First-principles data

* orthorhombic nickel germanide, -2% (001) biaxial strain: MACE-MPA-0 (machine-learned potential) (remark: without LO-TO splitting) highest-frequency Γ mode without LO–TO splitting 266 cm^-1
* RbGaC2O6 (R-3), on the lattice of RbAlC2O6: PBEsol (remark: without LO-TO splitting) highest-frequency Γ mode without LO–TO splitting 1419 cm^-1